rhombohedral ordered In0.4Ga0.2Al0.4N (R3m, No. 160), +1% [1-100] uniaxial strain / DFT-PBEsol (remark: doubtful) / average ε∞ 6.494 / n∞ (orientational average) 2.548
trigonal YLa3Se6 (P3m1, No. 156) / MACE-MPA-0 (machine-learned potential) / Hill shear modulus 14.62 GPa / Young's modulus E in the Hill approximation 40.10 GPa / C11 76.32 GPa / C12 51.11 GPa / C13 43.61 GPa / C33 53.28 GPa
cubic SnAg4Mg (F-43m, No. 216), in the MgCu4Sn lattice / hybrid DFT (HSE06) / theoretical energy gap 0.00 eV
tetragonal Cu4HfSc (P4/mmm, No. 123) / hybrid DFT (HSE06) / V/N 15.2 A^3/atom